Simulation summary

[r2SCAN+rVV10] I6NpTl (C2/m, no. 12): hole mass mh at 5 degrees from [101] = 0.77 mₑ, hole mass mh at 8 degrees from [10−1] = 1.6 mₑ, b-axis hole effective mass = 2.0 mₑ
[r2SCAN+rVV10] Cl8H2RuTl (P-1, no. 2): hole mass mh at 7 degrees from [110] = 21 mₑ, hole mass mh at 18 degrees from [1−11] = 24 mₑ
[r2SCAN+U] GeO4V (Cmmm, no. 65): hole effective mass along c = 1.4 mₑ
[DFT (r2SCAN)] Na3O8P2Sc (C2/m, no. 12): b-axis hole effective mass = 2.0 mₑ, hole effective mass mh* at 22° from the (001) normal = 3.0 mₑ, hole mass mh at 16 degrees from [10−1] = 15 mₑ